{"compound": "K₂CdF₆", "space_group": "Fm3̄m", "method": "PET-MAD-S 1.6 (machine-learned potential)", "bulk modulus [GPa]": 21}
{"compound": "CdHg₃Se₃Te", "space_group": "R3m", "method": "Stillinger-Weber (force field)", "bulk modulus [GPa]": 49}
{"compound": "Al₂Si₂O₇", "space_group": "C2/m", "method": "PBEsol", "bulk modulus [GPa]": 201}
{"compound": "Ti₆Ga₂BC", "space_group": "C2/m", "method": "HSE06", "bulk modulus [GPa]": 152}
{"compound": "TiV₂Ga₄", "space_group": "I4/mmm", "method": "PBEsol", "bulk modulus [GPa]": 145}
{"compound": "GaAlP₂", "space_group": "Pmm2", "method": "PET-OMAD-S (machine-learned potential)", "bulk modulus [GPa]": 80}
{"compound": "CoNiAg", "space_group": "I4mm", "method": "EAM (force field)", "bulk modulus [GPa]": 133}
{"compound": "Rb₂LiAlF₆", "space_group": "P3̄m1", "method": "PBEsol", "bulk modulus [GPa]": 25}
{"compound": "BaMg2Pb3S6", "space_group": "C2/m", "method": "PBEsol", "bulk modulus [GPa]": 57}
{"compound": "MgAg₂SnSSe₃", "space_group": "Cm", "method": "MACE-MPA-0 (machine-learned potential)", "bulk modulus [GPa]": 42}
{"compound": "CaSr₃S₄", "space_group": "P4/mmm", "method": "SevenNet-l3i5 (machine-learned potential)", "bulk modulus [GPa]": 50}
{"compound": "Ta₂Nb₂Ru", "space_group": "I4/mmm", "method": "r2SCAN", "bulk modulus [GPa]": 219}
{"compound": "TaNb₃N₄", "space_group": "Cmm2", "method": "SevenNet-l3i5 (machine-learned potential)", "bulk modulus [GPa]": 336}
{"compound": "LaYAg₂Te₄", "space_group": "P2₁", "method": "PBEsol", "bulk modulus [GPa]": 43}
{"compound": "RuCu₂Ag", "space_group": "P3m1", "method": "MACE-MPA-0 (machine-learned potential)", "bulk modulus [GPa]": 143}
{"compound": "TiNb₃", "space_group": "Fm3̄m", "method": "PET-OMAD-S (machine-learned potential)", "bulk modulus [GPa]": 133}
{"compound": "MgZnCd₂STe₃", "space_group": "Pm", "method": "PBEsol", "bulk modulus [GPa]": 45}
{"compound": "B₂Si₃GeP₂", "space_group": "C2", "method": "PBEsol", "bulk modulus [GPa]": 119}
{"compound": "ZnAgIn₂Al₆", "space_group": "Amm2", "method": "HSE06", "bulk modulus [GPa]": 63}
{"compound": "Ca2Cu3Ga", "space_group": "Cm", "method": "PBEsol", "bulk modulus [GPa]": 65}
{"compound": "Zr₄Al", "space_group": "I4/m", "method": "HSE06", "bulk modulus [GPa]": 94}
{"compound": "Pt2AgGa2", "space_group": "P-3m1", "method": "PBEsol", "bulk modulus [GPa]": 152}
{"compound": "Mg₂VO₃", "space_group": "Immm", "method": "PET-OMat-S (machine-learned potential)", "bulk modulus [GPa]": 152}
{"compound": "Ca2CdO3", "space_group": "P-3m1", "method": "r2SCAN", "bulk modulus [GPa]": 126}